Q: What does transition-state theory on rev-vdW-DF2//r2SCAN+rVV10 give for the reaction [C6H5N]H* + Ru(EtCp)2 → [C6H5N]Ru(EtCp)* + EtCpH (Ru(EtCp)2 = bis(ethylcyclopentadienyl)ruthenium) at a full inhibitor layer of aniline (bound by aniline → C6H6N* + H*; 1.4 per nm²) on dried non-crystalline SiO₂ featuring exposed, strained Si sites and free OH groups at an areal density of 1.4 nm⁻² (surface cell area 1.45 nm², p = 10 Pa) (remark: not checked against measurements; one patch of a glass that a learned potential made; the slab has a lower form; with estimated vibrations)?
A: The Arrhenius activation energy of the reaction from the adsorbed state (250 °C) is 2.80 eV, the log10 of the rate constant of the reaction from the adsorbed state in s⁻¹ (250 °C) is -15.9, the log10 of the reverse rate constant in s⁻¹ (250 °C) is 3.5, the Arrhenius activation energy of desorption of the gaseous product (250 °C) is 0.78 eV, the log10 of the rate constant of desorption of the gaseous product in s⁻¹ (250 °C) is 13.0 and the log10 of the reaction probability per collision (250 °C) is -27.0.